Computed values

## GaCuTeSe (Cc)
HSE results
remark: doubtful: it includes the strain energy of another functional's geometry
mixing enthalpy with respect to I-42d CuGaSe2 and I-42d CuGaTe2: 13.53 meV per atom